| Compound | System | Method | Remark | Log10 of the uptake rate on Mo(110) over that on hydroxylated cristobalite (150 °C) | Log10 of the uptake rate on Mo(110) over that on hydroxylated cristobalite (250 °C) | Log10 of the uptake rate on Mo(110) over that on hydroxylated cristobalite (350 °C) |
|---|---|---|---|---|---|---|
| bare Mo(110) versus α-cristobalite SiO2(101) with 4.9 single silanols per nm² | initial uptake of Mo(CO)6 with no inhibitor, 10 Pa precursor partial pressure | transition-state theory on optB88-vdW//r²SCAN+rVV10 (no better than guessing on published processes) | r2SCAN+rVV10 missed its lab check on sticking probabilities; first steps on ideal surfaces, not a film's selectivity; this approach missed its lab check on selectivity; uptake on Mo(110) may be too high | 12.2 | 10.6 | 9.5 |